Crystal  Space group  System  Method  Remark  Density of states within about 0.2 eV of the Fermi level [states/eV per atom]
CaBi(110) surface  P4/mmm, tetragonal  thickness t = 7.9 Å  WC  doubtful  0.889